Calculated properties

At the harmonic transition-state theory on r2SCAN+rVV10//rev-vdW-DF2 level, the reaction Ru(CH3)Cp(CO)2* → Ru(CH2)Cp(CO)2* + H* on Ru(0001) precovered with 10.1 H per nm² (in-plane cell area 1.59 nm²) (remark: the same calculation in rev-vdW-DF2 missed its lab check on clean surfaces' barriers; the search may have missed a lower arrangement of the layer; may be too fast, as any rise to the separated fragments isn't counted) shows a log10(k_f/s⁻¹) at 200 °C of 9.3, a log10(k_f/s⁻¹) at 300 °C of 10.0, a log10(k_f/s⁻¹) at 400 °C of 10.4 and a log10 of the reactive sticking coefficient at 300 °C, neglecting site blocking by the layer of 0.0.
At the rev-vdW-DF2 level, the band of the Se-H stretch of weakly hydrogen-bonded SeH bonded to Si (one mode per cell) at the reacting site after the step H2Se(g) → SeH* + H* (at the two atoms of one dimer (bare Si and bare Si)) on otherwise Cl-passivated Si(001)-(2×1) surface (in-plane cell area of 2.4 nm²) (remark: the product may have lower forms) shows a harmonic vibrational wavenumber ν̃ of 2268 cm⁻¹.
According to CCSD(T)//ωB97X-D3(BJ), the gas-phase dissociative ionization e⁻ + PMe2(NEtMe) → PMe2⁺ + NEtMe + 2 e⁻ (remark: not checked against measurements) has a thermochemical reaction threshold ΔE(0 K) of 10.93 eV.
According to PBEsol ΔSCF on r2SCAN+rVV10 geometries, an F atom (in F4W; bonded to W; one of 4 alike) of the adsorbed product of the step O-H* + O-WF5* → (O)2WF4* + HF (earlier: WF6 binds at O-H and loses F as HF) on hydroxyl-covered (0001) face of alpha-Al2O3 bearing 15.3 bridged OH groups per square nanometre (coverage = 0.73/nm2) (remark: not checked against measurements; the product may have lower forms) has a F 1s BE shift (reference: F attached to W in WF6 vapor) of -4.52 eV.
At the DD-PBE0 on HSE06 geometries level, interstitial O next to interstitial O in HfO2 (Pca21) (charge +1, spin 1/2, about C1 symmetry, nucleus: O with 1 O at 1.43 Å and 3 Hf at 2.08 to 2.73 Å, part of the defect, 3.19 Å from the atom with the most spin) (remark: this charge is never the stable one; the electron may be partly the host's own) shows a ¹⁷O isotropic hyperfine coupling constant of -4.05 MHz, a ¹⁷O dipolar hyperfine coupling T (A∥ = a_iso + 2T) of -6.25 MHz, an oxygen-17 quadrupole coupling constant (QCC) of -17.2 MHz and a net spin within the atom's Voronoi cell of 0.032 electrons.
According to finite-field PBEsol, those unreacted O-H bonds that were held in place (1 per cell) around the step O-SiMe3* + WF6 → O-WF5* + SiMe3F (earlier: SiMe3(NMe2) binds at O-H and loses NMe2 as HNMe2) on OH-terminated α-cristobalite SiO2(101) with 4.9 single Si-OH groups per nm² (in-plane cell area of 1.6 nm²) (remark: not checked against measurements; each bond is taken as a local mode) has a total IR absorption intensity of these bonds' stretches in the step's initial state (E-field along the surface normal) of 2 km/mol.
According to rev-vdW-DF2, the reaction Si2H6* → SiH3SiH2* + H* on Si-terminated PtSi(011) (axes b < a < c) precovered with 6.3 Cl per nm² (1.58 nm² cell) (remark: this method missed its lab check on clean surfaces' barriers) has an intrinsic activation energy of the surface step, from the adsorbed reactant of 0.49 eV and an apparent activation barrier, referenced to the gas-phase reactant of 0.22 eV.
At the harmonic transition-state theory on RPBE//rev-vdW-DF2 level, the reaction Hf(CH3)2Cp2* → Hf(CH3)2(Cp)* + (Cp)* on Hf/N-terminated HfN(100) (remark: the saddle is mainly another motion than the bond's breaking) shows a log10 of the site-normalized backward rate constant in s⁻¹ at unit coverages, 300 °C of -9.4 and a log10 of the probability of reaction per surface impingement from the gas at 300 °C of -21.5.
At the RPBE on rescaled PBEsol geometries level, a kink in a ledge lying along [011] on the (100) surface plane of rhodium metal (Rh) (Fm-3m) (calculated on vicinal (11 -2 1) with 9.8 Å wide terraces and a kink–kink distance of 8.0 Å, no reconstruction) (remark: the same calculation in r2SCAN+rVV10 missed its lab check; not converged with the slab's thickness or the k-mesh) shows an E_kink of 172 meV, an estimated mean kink–kink distance for noninteracting thermal kinks at T = 25 °C of 110 nm, an estimated mean kink–kink distance for noninteracting thermal kinks at T = 200 °C of 9.4 nm and an estimated mean kink–kink distance for noninteracting thermal kinks at T = 400 °C of 2.9 nm.
At the r2SCAN+rVV10 level, the band of the N-C stretch of CH3 bonded to N (mixed with the C-C stretch of CH3 bonded to C; the 3rd highest in wavenumber of 3 such; 2 modes per cell) at the reacting site after the step N-H* + Hf(NEtMe)4 → N-Hf(NEtMe)3* + HNEtMe on AlN(10-10), with one NH2 on each top Al and one H on each top N (0.9 nm² cell) (remark: noisy force constants; the product may have lower forms) shows a ν̃_harm of the band's lowest-wavenumber component of 986 cm⁻¹ and an upper end of the band's harmonic frequency range of 1002 cm⁻¹.
At the optB86b-vdW on r2SCAN geometries level, Si migration by the vacancy mechanism in OsAl (Pm-3m) (on Al's site, paired with a vacancy of Al, rich limits set by the pure elements or spontaneous vacancies, ignoring other compounds) (remark: the same calculation in r2SCAN missed its lab check; an upper bound; diffusion in real samples may be far faster) shows a diffusion activation energy at the equilibrium vacancy concentration under Os-rich conditions of 5.69 eV and a diffusion activation energy at the equilibrium vacancy concentration under Al-rich conditions of 6.43 eV.
According to HSE06 (relaxed in HSE06), (N2)_i in a-Ga2O3 (remark: a learned potential made the glass; not checked against measurements; a lower hop is often missed; one hop doesn't show how mobile it is) has a standard deviation of the lowest single-hop N2 migration barrier over void-adjacent sites in charge state 0 of 0.76 eV.